[r2SCAN+U+rVV10] KTiVCl6 in C2/c: electrons per atom (filled shells, K 3p) = 6.0, band centre from the valence band top (filled shells, K 3p) = -13.24 eV, electrons per atom (filled shells, Ti 3d) = 2.4, band centre from the valence band top (filled shells, Ti 3d) = -3.02 eV, electrons per atom (filled shells, V 3d) = 3.6, band centre from the valence band top (filled shells, V 3d) = -0.85 eV
[r²SCAN] Au3InSn2 in I4/mmm, #139: electrons per atom (filled shells, Sn 5s) = 1.7, band centre from the Fermi level (filled shells, Sn 5s) = -7.01 eV, electrons per atom (filled shells, Sn 5p) = 2.5, band centre from the Fermi level (filled shells, Sn 5p) = -3.49 eV
[r²SCAN] CuZn2In in P21/m: electrons per atom (filled shells, Cu 3d) = 9.8, band centre from the Fermi level (filled shells, Cu 3d) = -3.75 eV, electrons per atom (filled shells, Zn 3d) = 10, band centre from the Fermi level (filled shells, Zn 3d) = -7.76 eV, electrons per atom (filled shells, In 5s) = 1.5, band centre from the Fermi level (filled shells, In 5s) = -5.84 eV
[r²SCAN] YZr2Cu4Si4 in Immm, #71: electrons per atom (filled shells, Y 4d) = 2.5, band centre from the Fermi level (filled shells, Y 4d) = -2.91 eV, electrons per atom (filled shells, Zr 4d) = 3.2, band centre from the Fermi level (filled shells, Zr 4d) = -2.95 eV, electrons per atom (filled shells, Cu 3d) = 9.7, band centre from the Fermi level (filled shells, Cu 3d) = -4.10 eV
[r2SCAN+rVV10] Cs3Ba2PaS6 in C2/m: electrons per atom (filled shells, Cs 5p) = 6.0, band centre from the valence band top (filled shells, Cs 5p) = -7.72 eV, electrons per atom (filled shells, Ba 5p) = 6.0, band centre from the valence band top (filled shells, Ba 5p) = -11.57 eV, electrons per atom (filled shells, Pa 6d) = 2.8, electrons per atom (filled shells, Pa 5f) = 1.6
[r²SCAN] Zr3NiPd3As4 in Pm: electrons per atom (filled shells, As 4s) = 1.6, band centre from the Fermi level (filled shells, As 4s) = -12.07 eV, electrons per atom (filled shells, As 4p) = 3.7, band centre from the Fermi level (filled shells, As 4p) = -4.14 eV
[r2SCAN+rVV10] Cs2(SH)I in P21/m: electrons per atom (filled shells, I 5p) = 5.7, band centre from the valence band top (filled shells, I 5p) = -1.25 eV
[r2SCAN+rVV10] Al(SeH)Se in Pma2: electrons per atom (filled shells, Al 3p) = 1.6, electrons per atom (filled shells, H 1s) = 0.7, band centre from the valence band top (filled shells, H 1s) = -4.99 eV, electrons per atom (filled shells, Se 4p) = 4.5, band centre from the valence band top (filled shells, Se 4p) = -2.36 eV
[r²SCAN] YIr2P in I41/amd, #141: electrons per atom (filled shells, Y 4d) = 2.1, band centre from the Fermi level (filled shells, Y 4d) = -3.36 eV, electrons per atom (filled shells, Ir 5d) = 7.9, band centre from the Fermi level (filled shells, Ir 5d) = -3.67 eV, electrons per atom (filled shells, P 3p) = 3.5, band centre from the Fermi level (filled shells, P 3p) = -6.18 eV
[r²SCAN] Na2LiAlP2 in Cmce, #64: electrons per atom (filled shells, Al 3p) = 2.0, electrons per atom (filled shells, P 3p) = 4.4, band centre from the valence band top (filled shells, P 3p) = -1.70 eV
[r²SCAN] Pd8Bi2Sb in C2/m, #12: electrons per atom (filled shells, Sb 5s) = 1.6, band centre from the Fermi level (filled shells, Sb 5s) = -10.30 eV, electrons per atom (filled shells, Sb 5p) = 3.1, band centre from the Fermi level (filled shells, Sb 5p) = -4.64 eV
[r²SCAN] Rb2HgPb in Cmcm, #63: electrons per atom (filled shells, Pb 6p) = 3.7, band centre from the valence band top (filled shells, Pb 6p) = -1.08 eV
[r²SCAN] Y4TlIn3 in P4/mmm, #123: electrons per atom (filled shells, Y 4d) = 2.1, band centre from the Fermi level (filled shells, Y 4d) = -2.03 eV, electrons per atom (filled shells, Tl 6s) = 1.3, band centre from the Fermi level (filled shells, Tl 6s) = -7.13 eV, electrons per atom (filled shells, Tl 6p) = 2.2, band centre from the Fermi level (filled shells, Tl 6p) = -2.17 eV
[r2SCAN+U] Rb2U3WO12 in C2/m, #12: electrons per atom (filled shells, W 5d) = 2.9, band centre from the valence band top (filled shells, W 5d) = -5.05 eV, electrons per atom (filled shells, O 2p) = 4.7, band centre from the valence band top (filled shells, O 2p) = -2.97 eV
[r2SCAN+rVV10] Bi7Sb in Cm, #8: electrons per atom (filled shells, Sb 5p) = 3.3, band centre from the Fermi level (filled shells, Sb 5p) = -2.69 eV
[r²SCAN] CoNi2Ga6 in P-3m1: electrons per atom (filled shells, Co 3d) = 8.0, band centre from the Fermi level (filled shells, Co 3d) = -1.48 eV, electrons per atom (filled shells, Ni 3d) = 8.9, band centre from the Fermi level (filled shells, Ni 3d) = -2.16 eV, electrons per atom (filled shells, Ga 4s) = 1.1, band centre from the Fermi level (filled shells, Ga 4s) = -6.61 eV
[r²SCAN] Ba2MgAu6Al in R-3m, #166: electrons per atom (filled shells, Ba 5p) = 6.0, band centre from the Fermi level (filled shells, Ba 5p) = -14.23 eV, electrons per atom (filled shells, Au 5d) = 9.8, band centre from the Fermi level (filled shells, Au 5d) = -4.67 eV, electrons per atom (filled shells, Al 3p) = 2.8, band centre from the Fermi level (filled shells, Al 3p) = -3.50 eV
[r²SCAN] Mg4In4Sn in I4/mmm, #139: electrons per atom (filled shells, In 5s) = 1.4, band centre from the Fermi level (filled shells, In 5s) = -5.09 eV, electrons per atom (filled shells, In 5p) = 2.4, band centre from the Fermi level (filled shells, In 5p) = -3.25 eV, electrons per atom (filled shells, Sn 5s) = 1.7, band centre from the Fermi level (filled shells, Sn 5s) = -7.13 eV
[r²SCAN] BaCuZnSn2 in I-4m2, #119: electrons per atom (filled shells, Ba 5p) = 6.0, band centre from the Fermi level (filled shells, Ba 5p) = -13.63 eV, electrons per atom (filled shells, Cu 3d) = 9.8, band centre from the Fermi level (filled shells, Cu 3d) = -2.87 eV, electrons per atom (filled shells, Zn 3d) = 10, band centre from the Fermi level (filled shells, Zn 3d) = -7.63 eV
[r²SCAN] KYHg2F8 in Pmmm, #47: electrons per atom (filled shells, F 2p) = 5.7, band centre from the valence band top (filled shells, F 2p) = -2.03 eV
[r²SCAN] SrMgBe2F8 in C2/m, #12: electrons per atom (filled shells, F 2p) = 5.7, band centre from the valence band top (filled shells, F 2p) = -1.88 eV
[r2SCAN+rVV10] Ca2Co in C2/m, #12: electrons per atom (filled shells, Co 3d) = 8.0, band centre from the Fermi level (filled shells, Co 3d) = -2.17 eV
[r²SCAN] CsLu(BH4)4 in I41/a, #88: electrons per atom (filled shells, B 2p) = 2.7, band centre from the valence band top (filled shells, B 2p) = -1.05 eV, electrons per atom (filled shells, H 1s) = 0.9, band centre from the valence band top (filled shells, H 1s) = -2.23 eV
[r²SCAN] La2NiPtN in P4/mmm, #123: electrons per atom (filled shells, La 5d) = 1.9, band centre from the Fermi level (filled shells, La 5d) = -2.91 eV, electrons per atom (filled shells, La 4f) = 0.2, band centre from the Fermi level (filled shells, La 4f) = -2.46 eV, electrons per atom (filled shells, Ni 3d) = 8.6, band centre from the Fermi level (filled shells, Ni 3d) = -2.19 eV